crystal	space group	theory	magnetic moment [μB per atom]
GeS2Br6F6	P-3	HSE06+D3	0.00